Calculated properties

At the HSE06 level, CaCuGa2Si (space group Imm2) shows a DOS near E_F (about ±0.2 eV) of 0.167 states/eV per atom.

According to PBEsol, IrPt2Ag (space group Pmmm) has a DOS near E_F (about ±0.2 eV) of 1.222 states/eV per atom, an average electron speed at the Fermi level of 2.698 10⁵ m/s, a Hill shear modulus of 86.38 GPa, a polycrystalline Young's modulus (Hill) of 232.4 GPa, a ν_VRH of 0.345 and a polycrystalline longitudinal sound velocity of 4.389 km/s.

At the HSE06 level, Y2PtAu (space group P4/mmm) (keeping the Ca2PtAu lattice) (remark: doubtful) shows a DOS near E_F (about ±0.2 eV) of 0.499 states/eV per atom and an average electron speed at the Fermi level of 7.497 10⁵ m/s.

At the r2SCAN+SOC level, PdAuZn (space group I4mm) ((001)-plane biaxial strain: +1.5%) shows a DOS near E_F (about ±0.2 eV) of 0.309 states/eV per atom and an average electron speed at the Fermi level of 8.540 10⁵ m/s.

At the r2SCAN-L level, Ni2CuAl (space group P4/mmm) shows a DOS near E_F (about ±0.2 eV) of 0.273 states/eV per atom.

At the HSE06 level, hcp Mg (space group P6_3/mmc) ([11-20] axis strained by -3.6%, remaining dimensions unchanged) shows a DOS near E_F (about ±0.2 eV) of 0.356 states/eV per atom and an average electron speed at the Fermi level of 10.27 10⁵ m/s.

At the HISS level, Mg3Sc4Zr (space group P4/mmm) shows a DOS near E_F (about ±0.2 eV) of 0.591 states/eV per atom.

At the v2-sregTM level, CeAu2Cd (space group Fm-3m) shows a DOS near E_F (about ±0.2 eV) of 1.305 states/eV per atom, an average electron speed at the Fermi level of 2.995 10⁵ m/s, a spin polarization P close to the Fermi level of 39.70 % and a maximum local spin moment of 0.839 μB.

According to AM05, YAsTe (space group P4/nmm) has a DOS near E_F (about ±0.2 eV) of 0.352 states/eV per atom.

At the HSE06 level, Sn3Ge2C (space group I-4m2) (ε_[001] = -2%, uniaxial) shows a DOS near E_F (about ±0.2 eV) of 0.038 states/eV per atom, an E(ε) − E(0) of 2.460 meV atom⁻¹ and a σ_uniaxial (tensile > 0) of -1.679 GPa.

According to r2SCAN, Sr2Li2CoO2S2 (space group I4/mmm) (+1.5% uniaxial strain along [001], other dimensions held) has a DOS near E_F (about ±0.2 eV) of 0.223 states/eV per atom, a spin polarization P close to the Fermi level of -75.89 %, a maximum local spin moment of 2.203 μB, an E(ε) − E(0) of 0.803 meV atom⁻¹ and a σ_uniaxial (tensile > 0) of 1.348 GPa.

According to HSEsol, AlZrZnSn (space group Pmmm) has a DOS near E_F (about ±0.2 eV) of 0.333 states/eV per atom and an average electron speed at the Fermi level of 7.019 10⁵ m/s.

According to HSE06+D3(BJ), Hf3S4Te2 (space group C2/m) has a DOS near E_F (about ±0.2 eV) of 0.074 states/eV per atom.

According to LDA (VWN), Pt2NiGa (space group P4/mmm) ([001], [100] shear strain component = +2.25%) has a DOS near E_F (about ±0.2 eV) of 0.951 states/eV per atom, an average electron speed at the Fermi level of 2.710 10⁵ m/s and a maximum local spin moment of 0.000 μB.

At the WC level, Mg2ScZrAu2Ag2 (space group P-4m2) shows a DOS near E_F (about ±0.2 eV) of 0.598 states/eV per atom.

According to rVV10, AlB2-type ScB2 (space group P6/mmm) (ε_[0001] = -1.5%, uniaxial) has a DOS near E_F (about ±0.2 eV) of 0.303 states/eV per atom, an average electron speed at the Fermi level of 5.929 10⁵ m/s, an E(ε) − E(0) of 2.665 meV atom⁻¹ and a σ_uniaxial (tensile > 0) of -5.567 GPa.